Computed values

WC predicts that a neutral tantalum vacancy (site 1 of 2) in monoclinic TaNb2P3 [Cm] (36-atom cell, from the pure elements) (remark: doubtful: it includes the strain energy of another functional's geometry) has a defect formation energy of 4.33 eV.